A (11-20)-oriented surface of Cr2InCl6 (No. 162) (12.4 Å slab) was studied in r2SCAN+rVV10, where its valence band maximum below the vacuum level equals 5.87 eV.
Within r2SCAN meta-GGA, ZrRh2Cu (No. 123) is found to have an average DOS within approximately ±0.4 eV of the Fermi level of 0.786 states/eV per atom.
Within PBEsol+DMFT, NbCl2I2 (No. 71) is found to have a largest local d moment surviving at long times in the paramagnet of 0.000 μB and a highest instantaneous on-site magnetic moment of the d electrons of 1.579 μB.
A substitutional Pd impurity at the Ag site in Ba5Ag2Sn (No. 69) (1-in-8 replacement) was studied in HSE12s, where its average DOS within approximately ±0.4 eV of the Fermi level equals 0.790 states/eV per atom.
Within BEEF-vdW, a (001)-oriented surface of Ta3Nb2C5 (No. 71) (15.7 Å slab) is found to have a work function Φ of 4.33 eV.
Within HSE03+SOC, HfTeSe4 (C2/m) is found to have a calculated energy gap of 0.76 eV.
A neutral Cr vacancy defect in NbWCrN3 (No. 8) (24 atoms per supercell) was studied in HSE12s, where its total spin moment per cell equals 2.093 μB and its max. atomic spin moment m_s equals 3.065 μB.
Within MACE-MPA-0 (machine-learned potential), a (100)-oriented surface of NiSi (No. 59) (4.4 Å slab) (remark: doubtful) is found to have a surface energy of 1.68 J/m².
NaAg3ZrSeS3 (No. 160) was studied in HSE06 hybrid DFT, where its K_0 equals 31 GPa.
Within rev-vdW-DF2, a neutral Se vacancy defect (next to 3 Ge) in ScGeSbSe4 (No. 160) (28 atoms per supercell) is found to have an average DOS within approximately ±0.4 eV of the Fermi level of 0.358 states/eV per atom.
Within r2SCAN meta-GGA, ScTi2Ru3 (No. 123) is found to have a lattice parameter a of 3.096 Å and a unit cell dimension c of 9.402 Å.
Within HSE06+D3(BJ), Bi substituting for Zr in Hf3ZrS7Te (P3m1) (1 in 4) is found to have an average DOS within approximately ±0.4 eV of the Fermi level of 0.084 states/eV per atom.
Within r2SCAN+SOC, Bi substituting for Ge in La3GeS2 (P-3m1) (1 in 4) is found to have an energy of substitution of -0.22 eV.
Within MS-B86bl, a neutral O vacancy defect (site 3 of 3) in Ca3MgO4 (No. 47) (32 atoms per supercell) is found to have a calculated max. energy gap near E_F of 2.274 eV and a calculated energy of the lowest unoccupied state relative to the highest occupied state of 1.766 eV.
The (100) surface of SrCd2Ge2 (I4/mmm) (4.5 Å film) was studied in rev-vdW-DF2, where its work function Φ equals 3.49 eV.
A (11-20)-oriented surface of Sr2CdO3 (No. 164) (10.6 Å slab) was studied in MS-B86bl (remark: doubtful: it includes the strain energy of another functional's geometry), where its surface energy equals 0.91 J/m².
Within N12, a substitutional Ge impurity at the Cu site in La2Cu2O5 (No. 55) (1-in-8 replacement) is found to have an average DOS within approximately ±0.4 eV of the Fermi level of 0.194 states/eV per atom.
Within N12, a substitutional Se impurity at the O site (site 2 of 2) in Ta2VO6 (No. 136) (1-in-24 replacement) (remark: not the ground state) is found to have a total spin moment per cell of 12 μB and a max. atomic spin moment m_s of 2.409 μB.
Neutral Li in an interstitial position in CsFeCl4 (No. 62) (24 atoms per supercell) was studied in DFT (PBEsol), where its total spin moment per cell equals 19 μB and its max. atomic spin moment m_s equals 3.651 μB.
Within optB88-vdW, a substitutional Ag impurity at the Fe site (next to 8 Fe) in Fe9PtNi2 (No. 123) (1-in-18 replacement) (remark: doubtful: the cells may differ in a second way, such as a distortion that only some of them made, so their differences needn't come from the stated change) is found to have a total spin moment per cell of 42.68 μB.
Au4In4SnBi3 (No. 6) was studied in PET-MAD-S 1.6 (machine-learned potential), where its Debye temperature (elastic) equals 117.5 K.
A neutral Al vacancy defect in CuCdAlS3 (No. 8) (vs. pure elements, 36 atoms/cell) was studied in DFT (PBEsol), where its formation energy E_f equals 4.21 eV.
Within HISS, a substitutional Mn impurity at the Mg site (site 1 of 2) in Mg3Sc4Se8 (No. 12) (1-in-6 replacement) is found to have a total spin moment per cell of 3.944 μB and a max. atomic spin moment m_s of 4.582 μB.
Within r2SCAN+rVV10, a neutral Li interstitial in K2Li2PbO4 (No. 12) (vs. pure elements, 27 atoms/cell) is found to have a formation energy E_f of -0.32 eV.